DFT results

cubic platinum [Fm-3m], S_i center, p(S2) = 1 bar, compound formation neglected by r2SCAN+rVV10 on rescaled r2SCAN geometries (remark: not checked against measurements; run without spin, though r2SCAN would give the crystal moments; the small cell strains the interstitial, raising its energy) → base-10 logarithm of the solid solubility of sulfur at 100 °C in atoms per matrix atom -30.1, base-10 logarithm of the solid solubility of sulfur at 400 °C in atoms per matrix atom -18.9, base-10 logarithm of the solid solubility of sulfur at 800 °C in atoms per matrix atom -13.7
cubic tungsten mononitride [Pm-3m], S_i center, kick-out configuration with S on the N site, in equilibrium with 1 bar H2S and 1 bar H2, provided no compound precipitates by r2SCAN+rVV10 on rescaled r2SCAN geometries (remark: not checked against measurements; the lowest interstitial has a host atom off its site, which may take a high barrier to reach; in the undisturbed crystal it would dissolve less, bind to vacancies more strongly and perhaps move faster) → base-10 logarithm of the solid solubility of sulfur at 100 °C in atoms per matrix atom -40.6, base-10 logarithm of the solid solubility of sulfur at 400 °C in atoms per matrix atom -23.6, base-10 logarithm of the solid solubility of sulfur at 800 °C in atoms per matrix atom -15.6